DFT results

[r2SCAN meta-GGA] rhombohedral Li4Ti3Cl8 [R3m, #160], spin polarization neglected: shear modulus = 27 GPa, Young's modulus E = 66 GPa
[GGA-PBE] tetragonal HoIr2Si2 [I4/mmm, #139]: shear modulus = 104.4 GPa, Young's modulus E = 263 GPa
[GGA-PBE] tetragonal SrRu2Si2 [I4/mmm, #139], spin polarization neglected: shear modulus = 63 GPa, Young's modulus E = 149 GPa
[r2SCAN meta-GGA] rhombohedral MnTcF6 [R-3, #148]: shear modulus = 22 GPa, Young's modulus E = 50 GPa